Al (Fm-3m, No. 225) (under uniaxial compression along [110], all other stress components relaxed) was studied in r2SCAN (remark: past the first instability in r2SCAN), where its smallest Al-Al separation at the first maximum of stress, counted over the strain-free crystal's neighbours equals 2.12 Å and its longest Al–Al separation at the first stress peak, for pairs that are neighbours in the unstrained lattice equals 3.16 Å.